B3LYP-D4/C-PCM with no outer waters run on [Fe(C₄H₄O₅)(H₂O)₄]+ (solvent: water), octahedral, sextet, ligand bound by 1 alcohol O and 1 carboxyl O, protonated at carboxyl O; ligand, in any protonation state: L-malate finished: bond length from Fe to the ligand's alcohol O = 1.857 Å, bond length r(Fe–O) to the ligand's carboxyl group = 2.003 Å, shortest Fe–OH2 bond length = 2.097 Å, longest Fe–O(aqua) distance = 2.142 Å
optB88-vdW//rev-vdW-DF2 run on decomposition of surface-bound CH₃OH to surface-bound CH₃ and OH on silicon-terminated C54-TiSi₂(111) (remark: the same calculation in rev-vdW-DF2 missed its lab check; a structure isn't fully relaxed) finished: forward barrier Ea,fwd, referenced to the adsorbed reactant = 0.96 eV, energy of the activated complex relative to the reactant in the gas phase = 0.45 eV
RPBE run on H adatom on a bare W(110) slab, surface concentration 0.88E14 cm-2 (remark: the same calculation in r2SCAN+rVV10 missed its lab check) finished: E_ads (negative for stable adsorption) = -2.93 eV, binding energy relative to ½ H₂ (negative = more stable than ½ H₂) = -0.64 eV
scalar-relativistic r²SCAN run on an isolated pair of neutral Zn and Nb atoms, lowest electronic state found, relative to the separate atoms (remark: not checked against measurements) finished: pair interaction energy at an interatomic distance of 0.3 Å = 7895.5 eV, pair interaction energy at an interatomic distance of 0.35 Å = 5312.8 eV, pair interaction energy at an interatomic distance of 0.4 Å = 3688.7 eV, pair interaction energy at an interatomic distance of 0.45 Å = 2627.7 eV, pair interaction energy at an interatomic distance of 0.5 Å = 1931.2 eV, pair interaction energy at an interatomic distance of 0.6 Å = 1051.5 eV
rev-vdW-DF2//r²SCAN+rVV10 run on H-covered 4H-SiC(000-1) with bilayer steps, reaction Cl(g) + H* → HCl(g) (abstraction by a radical) at a surface Si atom at a step's edge, 2.62 nm² cell (remark: r2SCAN+rVV10 missed its lab check on barriers; a barrierless path may exist; a carrier lies partly on the slab's underside; no saddle was found; the surface has already gained unpaired spins) finished: energy barrier measured from the adsorbed state = 0.55 eV
ωB97M-V//ωB97X-D3(BJ) run on dissociative electron ionisation of an isolated FeOBr molecule giving neutral FeBr, O⁺ and 2 outgoing electrons (remark: not checked against measurements; a ground state's spin is unsure) finished: Eth (thermochemical, 0 K) = 18.25 eV
ωB97M-V//ωB97X-D3(BJ) run on ionizing electron–Ru(CO)₂(PF₃) collision in the gas phase that yields the Ru(CO)(PF₃) cation, a neutral CO fragment and 2 free electrons (remark: not checked against measurements; far from the other functionals) finished: Eth (thermochemical, 0 K) = 8.71 eV
RPBE on r²SCAN geometries run on Al3Sc (space group Pm-3m), Cr on Al's site, rich limits set by the pure elements or spontaneous vacancies, ignoring other compounds (remark: not checked against measurements) finished: solution energy of Cr under Al-rich conditions, relative to bulk Cr = 0.83 eV, solution energy of Cr under Sc-rich conditions, relative to bulk Cr = 0.25 eV
DFT (r2SCAN) run on amorphous mixed oxide of indium, gallium and zinc in the atomic proportions 1:2:1, O atom (bonded to 3 Ga; 2.64 Å from the defect) at interstitial H (charge +1; as a hydroxyl; nearest metals Ga at 2.5 Å, Ga at 2.5 Å, In at 2.6 Å, Ga at 2.9 Å and Ga at 3.3 Å) (remark: such values missed their lab check; a learned potential made the glass) finished: ¹⁷O C_Q = 4.38 MHz, ηQ = 0.48
transition-state theory on r²SCAN+rVV10 run on non-crystalline Al₂O₃ with 7.2 surface OH groups per square nanometer, reaction acetone → acetone* (bound by its C and its O), at a gas pressure of 10 Pa, in a 1.11 nm² simulation cell (remark: this method missed its lab check on sticking probabilities; a lower path may exist; one patch of a glass that a learned potential made; the slab has a lower form) finished: common logarithm of the rate coefficient for the reverse process (per second) at 250 °C = 6.7
HSE06 on r²SCAN geometries run on amorphous mixed oxide of indium, gallium and zinc in the atomic proportions 3:1:2, O atom (of a hydroxyl; neighbours In at 2.21 Å (which has 6 O), In at 2.21 Å (5 O), In at 2.21 Å (6 O); H at 0.999 Å; 1.0 Å from the defect) at interstitial H (charge +1; as a hydroxyl; nearest metals Ga at 2.4 Å, In at 2.6 Å, In at 2.6 Å, Zn at 2.7 Å and In at 2.8 Å) (remark: such values missed their lab check; a learned potential made the glass) finished: ¹⁷O C_Q = -4.44 MHz, ηQ = 0.71
PBE0-D3(BJ)//ωB97X-D3(BJ) run on gaseous IrFCl⁺, quintet, cation of: chlorofluoroiridium (remark: the triplet is spin-contaminated, so the true gap may differ much) finished: electronic energy of the S = 1 state relative to the S = 2 state = 0.37 eV
transition-state theory with Eckart tunneling on PW6B95-D3(BJ)//ωB97X-D3(BJ) run on vapor-phase conversion of SiH₂Cl₂ and Al(CH₃)₃ into SiHCl₂CH₃ and AlH(CH₃)₂ by exchange of ligands (remark: not checked against measurements) finished: base-10 logarithm of the limiting high-pressure rate constant k∞ in cm³ molecule⁻¹ s⁻¹ at 100 °C = -23.5, base-10 logarithm of the limiting high-pressure rate constant k∞ in cm³ molecule⁻¹ s⁻¹ at 200 °C = -21.7, base-10 logarithm of the limiting high-pressure rate constant k∞ in cm³ molecule⁻¹ s⁻¹ at 300 °C = -20.5, base-10 logarithm of the limiting high-pressure rate constant k∞ in cm³ molecule⁻¹ s⁻¹ at 400 °C = -19.7
RPBE//rev-vdW-DF2 run on *SiCl₃OH → *SiCl₂OH + *Cl on t-MoSi₂(112) (tetragonal phase, Si-terminated) finished: energy of the activated complex relative to the reactant in the gas phase = 1.11 eV
LAK on r²SCAN geometries run on amorphous In-Ga-Zn oxide (In:Ga:Zn = 10:1:1), In atom (bonded to 6 O; 3.67 Å from the defect) at interstitial H (charge -1; as H on metal; nearest metals In at 1.8 Å, In at 2.1 Å, In at 2.8 Å, In at 2.8 Å and In at 2.8 Å) (remark: such values missed their lab check, which had only other elements; a learned potential made the glass; usually not the lowest form at this charge; the sign means little, as η is near 1) finished: ¹¹⁵In NQCC (C_Q) = -177 MHz
ωB97M-V//r²SCAN+rVV10 run on non-crystalline SiO₂ with 4.1 surface OH groups per square nanometer, reaction [C6H4N3]* + Mo(CO)6 → [C6H4N3]Mo(CO)5* + CO at a full inhibitor layer of benzotriazole (bound by benzotriazole + OH* → C6H4N3* + H2O; 2.1 per nm²), less one molecule per cell,, cell footprint 1.45 nm² (remark: not checked against measurements; one patch of a glass that a learned potential made; the reference layer relaxed to a lower form; the slab has a lower form) finished: ΔE, separated reactants → adsorbed products = 0.11 eV, ΔE_rxn (separated reactants → separated products) = 0.33 eV
hybrid DFT (HSE06) run on tetragonal GeSi₃ (space group P4̄m2), Ir incorporated on the Ge sublattice, ordered alloy (remark: this method missed its lab check on levels) finished: full width at half maximum of the emission band at 300 K for electron capture at charge +1 = 0.21 eV
DFT (r2SCAN) run on hexagonal SiC (carborundum) (space group P6₃mc), 4H phase, sheared along [1̄1̄23] on (112̄2), remaining stresses zero finished: lowest Christoffel eigenvalue ρv² over all propagation directions at 28% shear strain = 38.9 GPa
DFT (r2SCAN) run on amorphous oxide of In and Zn in the atomic ratio 1:3, Zn atom (bonded to 4 O; 2.34 Å from the defect) at an O vacancy holding one H (charge +1; as H on metal; the missing O was bonded to 1 In and 3 Zn; nearest metals In at 1.9 Å, Zn at 2.0 Å, Zn at 2.0 Å, Zn at 2.3 Å and Zn at 3.4 Å) (remark: such values missed their lab check; a learned potential made the glass; includes a lasting rearrangement of the glass) finished: nuclear quadrupole coupling constant C_Q of ⁶⁷Zn = 23.4 MHz, ηQ = 0.11
DFT (r2SCAN) run on w-Ga₀.₇₅Sc₀.₂₅N:B with B at 2.08% of cation sites, 0 GPa, one Ga₃₅Sc₁₂BN₄₈ quasirandom supercell, lowest of the unconstrained ferroelectric switching paths found, 48 formula units (remark: not checked against measurements) finished: ferroelectric switching barrier = 81.0 meV per formula unit
PBEsol ΔSCF on r²SCAN+rVV10 geometries run on Si(110), with one H on each top Si atom, Cl atom (in ClMoO2; bonded to Mo) of the adsorbed product of the step Si-H* + MoO2Cl2 → Si-MoO2Cl* + HCl, coverage 0.80 per nm² (remark: not checked against measurements; the product may have lower forms; less sure, as electrons probably drifted into a level that the hole pulls down) finished: chemical shift ΔEb of the chlorine 2p3/2 binding energy relative to chlorine bonded to molybdenum in MoO₂Cl₂ vapour = -2.61 eV
DFT (r2SCAN) run on amorphous Ga-Zn oxide (Ga:Zn = 2:1), O atom (bonded to 1 Ga and 2 Zn at 1.82 to 1.96 Å), defect-free, quenched sample 2 (remark: such values missed their lab check; a learned potential made the glass) finished: ¹⁷O C_Q = 6.02 MHz, ηQ = 0.42
r²SCAN-D4//ωB97X-D3(BJ) run on gas-phase dissociative ionization e⁻ + TiCpH3 → TiCpH2⁺ (rearranged) + H + 2 e⁻ (remark: not checked against measurements) finished: Eth (thermochemical, 0 K) = 8.81 eV
RPBE//r²SCAN+rVV10 run on Cl/Si(110), neutral Sn atom on Si's site, cell cross-section 1.25 nm² parallel to the surface (remark: r2SCAN+rVV10 missed its lab check; includes the strain of a crowded layer) finished: segregation energy from the sixth atomic layer to the top atomic layer, negative if favourable = 0.13 eV, 6th-to-2nd-layer segregation energy, negative when segregation is favoured = -0.04 eV, ΔE_seg(L6→L3), negative for favourable segregation = -0.04 eV, energy of the atom in the fourth layer relative to the sixth layer = -0.03 eV
ωB97M-V without VV10//ωB97X-D3(BJ) run on gaseous Co(NH2), name: amidocobalt (remark: not checked against measurements; spin-contaminated) finished: mean static electronic polarizability ⟨α⟩ = 8.48 Å^3
r²SCAN+rVV10 run on one Pd atom on a perfect, vacancy-free 1H-MoSe₂ ML sheet (freestanding), at the site where it adsorbs (remark: this method missed its lab check) finished: out-of-plane distance from the centre plane of the sheet = 2.91 Å
r²SCAN+rVV10 run on Zn-Si co-doped wurtzite AlN with 25% Zn and 25% Si on the cation sites, zero stress, one Al₂₄Zn₁₂Si₁₂N₄₈ special quasirandom structure (SQS) finished: effective coordination number of Al = 3.9, average bond length of Al = 1.881 Å, effective coordination number of Zn = 3.9, average bond length of Zn = 2.007 Å, effective coordination number of Si = 3.8, average bond length of Si = 1.758 Å
r²SCAN+rVV10 with HSE06 band edges run on 2H-MoS2 (space group P63/mmc), Mg on Mo's site, in the growth that favours it most, with chemical potentials relative to the elements of -3.38 eV for Mg and -2.94 eV for Mo (remark: not checked against measurements) finished: energy of formation for net charge 0 with the electron chemical potential at the VBM = 3.93 eV, energy of formation for net charge -1 with the electron chemical potential at the VBM = 4.27 eV, energy of formation for net charge -2 with the electron chemical potential at the VBM = 5.19 eV, E_form (EF at midgap) = 3.53 eV
ωB97X-D3(BJ) run on gaseous MoMe6⁻, doublet, anion of: hexamethylmolybdenum finished: vibrational zero-point energy = 5.814 eV
r²SCAN with HSE06 band edges run on GaAs (gallium(III) arsenide), N interstitial defect (remark: a lower state may be missing) finished: maximum stable charge state, q_max = 1 e, minimum stable charge state = -1 e
HISS run on nitrogen substituting for oxygen in amorphous InGaZnO₄, at the oxygen site bound to gallium at 1.85 and 1.86 Å and to zinc at 2.11 Å before defect formation (remark: a learned potential made the glass; not checked against measurements, and a related check on crystals missed; a single hole may be bound too weakly; one site in one model; includes a lasting rearrangement of the glass) finished: charge-state transition level (+/0) under the CBM = 1.12 eV, charge-state transition level (+/0) referenced to the VBM = 2.15 eV
ωB97M-V/C-PCM//B3LYP-D4 run on Si(SiH₃)F₂-SiH₃ + HF + AcOH (aqueous Si–Si cleavage, Si cluster model), microsolvated by 3 additional H2O, c(preassociated etchant) = 1 mol/L, associative path (remark: this method missed its lab check; the change with temperature is unreliable; rough, as its top isn't a saddle; B3LYP-D4 and ωB97M-V disagree, so the saddle may be misplaced) finished: log10 of the pseudo-first-order Eyring rate constant per bond in s⁻¹ at 80 °C and 1 mol/L preassociated etchant = -2.4